Computed values

Q: What does PBEsol give for a neutral Ga vacancy in Mg2GaVP4 in I-4 (32-atom cell, from the pure elements)?
A: The energy of formation is 2.62 eV.

Q: What does PBE give for an As dopant on a S site (next to 1 Sn and 2 Ti) in a sheet of TiSnS₄ (biaxial ε∥ = -3%, doping level 1 in 24)?
A: The a is 3.446 Å, the b-axis length is 6.117 Å, the vertical distance between the top and bottom atoms is 3.530 Å, the ⟨dNN⟩ (dopant site, 3-fold coordination) is 2.535 Å and the ΔA_atom/A_atom is 0.000 %.